Ge3Si11 in R3m, +0.5% uniaxial strain along [0001] / Tersoff (force field) / E_strain: 0.261 meV per atom / σ_uniaxial (tensile > 0): 0.815 GPa
Ta3Si3C5 in Cm / DFT (PBEsol) / shortest Si–neighbor distance in the first coordination shell: 1.807 Å / d_max from Si to its first coordination shell: 2.117 Å
alpha-Si3N4 in P31c, +0.8% biaxial strain in the (10-10) plane / PET-OMat-S (machine-learned potential) / E_strain: 1.882 meV per atom / mean biaxial stress (tension positive): 3.555 GPa
rock salt chromium nitride / revPBE (remark: not the ground state) / magnetic moment: 1.08 μB/atom
α-magnesium hydride in P42/mnm / DFT (PBEsol) (remark: doubtful) / hole effective mass (harmonic mean over directions): 0.936 m₀
RuIrCuAg in P4mm / DFT (PBEsol) / lowest optical phonon frequency at Γ (imaginary shown as negative): 96.89 1/cm
Al3P2As in P3m1, uniaxial strain ∥ [0001]: -3.6% / DFT (PBE) / cell volume per atom: 21.3 Å³ per atom
Si4SSe7 in C2 / SevenNet-l3i5 (machine-learned potential) / K0: 18 GPa
TiGeSi in F222, uniaxial strain ∥ [100]: -1.5% / DFT (PBEsol) / N(E) within ~0.2 eV of EF: 0.373 states/eV per atom / E_strain: 3.074 meV per atom / σ_uniaxial (tensile > 0): -3.988 GPa
PbBaPI in Pmm2 / DFT (PBE) / cell volume per atom: 48.6 Å³ per atom
FeLaSi in P4/nmm, -4.5% axial strain along [001] at fixed cross-section / DFT (PBEsol) / lowest optical phonon frequency at Γ (imaginary shown as negative): 99.73 1/cm
antimony triiodide, two-dimensional crystal / PET-OMat-S (machine-learned potential) (remark: without LO-TO splitting) / ω_max(Γ): 168 1/cm
TiZrSn2O6 in P4mm / DFT (PBEsol) / CBM effective mass: 0.34 m₀
MoWO6 in P4/n, +0.5% (001) biaxial strain / DFT (PBE) / hole effective mass (harmonic mean over directions): 2.341 m₀ / E_strain: 0.106 meV per atom / mean biaxial stress (tension positive): 0.576 GPa
AlGaScN3 in Cc / vdW-DF2 / cell volume per atom: 12.9 Å³ per atom
PtSb4 in Ccce, at the lattice parameters of PtPb4 / DFT-LDA / N(E) within ~0.2 eV of EF: 0.588 states/eV per atom
Nb2Ti3MoN6 in P4/mmm / TPSS / N(E) within ~0.4 eV of EF: 0.510 states/eV per atom
HgCd2SeTe2 in I-4m2 / revPBE+D3(BJ) / Hill shear modulus: 11.47 GPa / isotropic Young's modulus in the Voigt–Reuss–Hill (VRH) scheme: 31.75 GPa / c11: 66.42 GPa / c12: 31.16 GPa / c13: 40.87 GPa / c33: 51.00 GPa
Ag5LaBa2Te6 in C2/m / DFT (PBEsol) / CBM effective mass: 0.50 m₀
WMoO5 in Amm2 / vdW-DF / N(E) within ~0.2 eV of EF: 0.330 states/eV per atom
ilmenite-type LiNbO3 in R-3 / r2SCAN meta-GGA / lowest optical phonon frequency at Γ (imaginary shown as negative): 173.7 1/cm
wurtzite InP in P63mc, +3% uniaxial strain along [0001] / PET-OMat-S (machine-learned potential) / lowest optical phonon frequency at Γ (imaginary shown as negative): 55.43 1/cm
Rb2FCl in Pma2, uniaxial strain ∥ [100]: -1.5% / DFT (PBE) / E_strain: 0.909 meV per atom / σ_uniaxial (tensile > 0): -0.504 GPa
AlGa4Sb5 in Imm2 / optB88-vdW (remark: doubtful: it includes the strain energy of another functional's geometry) / formation energy per atom: -0.17 eV atom⁻¹